According to HSE06 hybrid DFT, the (112̄0) face of vanadium iridium carbide V₂IrC (P6₃/mmc) (5.6 Å thick film) (remark: doubtful: it includes the strain energy of another functional's geometry) has a surface energy of 3.45 J m⁻².

At the DFT (PBEsol) level, the (100) surface of CaFeIrP2 (I-4m2) (7.8 Å film) (remark: doubtful: the cells may differ in a second way, such as a distortion that only some of them made, so their differences needn't come from the stated change) shows a surface energy of 1.64 J m⁻².

According to HSE06 hybrid DFT, the intermetallic YRh₂Zn₄ (100) surface (P4₂/mnm) (11.0 Å thick film) (remark: doubtful: it includes the strain energy of another functional's geometry) has a surface energy of 1.51 J m⁻².

According to DFT (PBEsol), the Ga₆P₅As (101̄0) surface (P31m) (11.6 Å thick film) has a surface energy of 0.78 J m⁻².

According to DFT (PBEsol), the (110) surface of Mn4FePtNi4 (P4mm) (4.1 Å film) has a surface energy of 2.06 J m⁻².

At the r2SCAN meta-GGA level, the Li₄SeO₅ (001) surface (C2/c) (15.5 Å thick film) shows a surface energy of 0.71 J m⁻².

According to BEEF-vdW, the (110) surface of K2NaZnF6 (Fm-3m) (5.9 Å film) (remark: doubtful: it includes the strain energy of another functional's geometry) has a surface energy of 0.52 J m⁻².

According to PET-OMAD-S (machine-learned potential), the (100) face of barium tantalum arsenide Ba₂TaAs₃ (Cmcm) (6.4 Å thick film) has a surface energy of 0.56 J m⁻².

At the PET-MAD-S 1.6 (machine-learned potential) level, the intermetallic Rh₅AgIn₄ (101) surface (P4/mmm) (9.4 Å thick film) shows a surface energy of 1.92 J m⁻².

At the DFT (PBEsol) level, the intermetallic HfAuCuZn (110) surface (F4̄3m) (8.9 Å thick film) shows a surface energy of 1.70 J m⁻².

According to EAM (force field), the (11-20) surface of Co2NiCu3 (P3m1) (4.9 Å film) has a surface energy of 1.93 J m⁻².

According to PET-MAD-S 1.6 (machine-learned potential), the (10-11) surface of Ta12Cr (R-3m) (13.8 Å film) has a surface energy of 2.74 J m⁻².

According to DFT (PBEsol), the intermetallic Co₂NiAl (100) surface (I4̄m2) (5.4 Å thick film) has a surface energy of 2.59 J m⁻².

At the PET-OMAD-S (machine-learned potential) level, the intermetallic Ta₃WRu₂ (001) surface (Imma) (20.1 Å thick film) shows a surface energy of 2.97 J m⁻².

According to optB86b-vdW, the (100) surface of ScNbSi (P4/nmm) (5.8 Å film) (remark: doubtful: it includes the strain energy of another functional's geometry) has a surface energy of 2.22 J m⁻².

According to r2SCAN+SOC, the (110) surface of Rh4Cu (I4/m) (8.4 Å film) has a surface energy of 2.69 J m⁻².

At the r2SCAN meta-GGA level, the (110) face of scandium telluride Sc₃Te₄ (C2/m) (3.9 Å thick film) shows a surface energy of 0.51 J m⁻².

According to DFT-LDA, the (110) face of iron cobalt antimonide FeCoSb₄ (P2/m) (5.6 Å thick film) (remark: doubtful: it includes the strain energy of another functional's geometry) has a surface energy of 0.79 J m⁻².

According to r2SCAN meta-GGA, the intermetallic Y₂Rh₂Zn (010) surface (C2/c) (5.3 Å thick film) has a surface energy of 1.40 J m⁻².

At the optB88-vdW level, the (100) surface of SrRhGa (P4/nmm) (17.4 Å film) (remark: doubtful: it includes the strain energy of another functional's geometry) shows a surface energy of 1.07 J m⁻².

At the HSE06 hybrid DFT level, the intermetallic CaNiIn₄ (110) surface (Cmcm) (8.5 Å thick film) (remark: doubtful: it includes the strain energy of another functional's geometry) shows a surface energy of 0.90 J m⁻².

At the WC level, the InAl₄PSb₄ (100) surface (I4̄) (9.6 Å thick film) (remark: doubtful: it includes the strain energy of another functional's geometry) shows a surface energy of 0.91 J m⁻².

At the DFT (PBEsol) level, the Nb₂CN (110) surface (Cmc2₁) (8.2 Å thick film) shows a surface energy of 2.86 J m⁻².

At the HISS level, the (100) face of cerium rhodium germanide CeRh₂Ge₂ (I4/mmm) (4.1 Å thick film) (remark: doubtful: it includes the strain energy of another functional's geometry) shows a surface energy of 1.74 J m⁻².

According to HSE06 hybrid DFT, the (110) face of cesium scandium silver fluoride Cs₂ScAgF₆ (Fm3̄m) (6.3 Å thick film) has a surface energy of 0.28 J m⁻².

According to DFT (PBEsol), the (101) face of hafnium tin antimonide Hf₅SnSb₂ (I4/mcm) (5.0 Å thick film) has a surface energy of 1.32 J m⁻².

According to r2SCAN meta-GGA, the (112̄0) face of hafnium tantalum gallium carbide HfTaGaC (P3̄m1) (7.9 Å thick film) has a surface energy of 2.54 J m⁻².

According to TPSS, the (100) face of beryllium osmium silicide BeOsSi (I4mm) (8.9 Å thick film) (remark: doubtful: it includes the strain energy of another functional's geometry) has a surface energy of 3.16 J m⁻².

At the r2SCAN meta-GGA level, the (110) surface of Ru3Ir2NiAl2 (P4/mmm) (5.8 Å film) shows a surface energy of 2.75 J m⁻².

According to HSE06 hybrid DFT, the intermetallic Rh₈Sn (100) surface (I4/mmm) (8.1 Å thick film) (remark: doubtful: it includes the strain energy of another functional's geometry) has a surface energy of 2.25 J m⁻².

At the MS1 level, the intermetallic TiNiAl₂ (110) surface (P4/mmm) (10.0 Å thick film) (remark: doubtful: it includes the strain energy of another functional's geometry) shows a surface energy of 1.91 J m⁻².

According to r2SCAN+SOC, the intermetallic LaPtGa₂ (001) surface (Cmcm) (8.6 Å thick film) (remark: doubtful: it includes the strain energy of another functional's geometry) has a surface energy of 1.29 J m⁻².